Simulation summary

We ran MACE-MPA-0 (machine-learned potential) on hexagonal Ti₄AlO₂S in P6̄m2 (remark: doubtful: it relaxed to a cell whose proportions differ from the given one's by over 8%) and found that its elastic constant C44 is 96.13 GPa, its Poisson's ratio (Hill average) is 0.309, its longitudinal speed of sound in a polycrystal is 7.277 km/s, its transverse speed of sound in a polycrystal is 3.827 km/s and its elastic Debye temperature is 546.7 K.
When tetragonal ordered Ba₂Mg₀.₅Zn₀.₅ in P4/mmm is calculated with SevenNet-0 (machine-learned potential), the elastic constant C44 is 4.49 GPa, the Poisson's ratio (Hill average) is 0.299, the longitudinal speed of sound in a polycrystal is 2.341 km/s, the transverse speed of sound in a polycrystal is 1.253 km/s and the elastic Debye temperature is 116.4 K.
We ran GGA-PBEsol on cubic RuPtP in F4̄3m and found that its elastic constant C44 is 57.98 GPa, its Poisson's ratio (Hill average) is 0.334, its longitudinal speed of sound in a polycrystal is 5.568 km/s, its transverse speed of sound in a polycrystal is 2.779 km/s and its elastic Debye temperature is 383.3 K.
When rhombohedral Cd₅MgSSe₅ in R3 is calculated with PET-MAD-S 1.6 (machine-learned potential), the elastic constant C44 is 11.05 GPa, the Poisson's ratio (Hill average) is 0.369, the longitudinal speed of sound in a polycrystal is 3.693 km/s, the transverse speed of sound in a polycrystal is 1.682 km/s and the elastic Debye temperature is 186.5 K.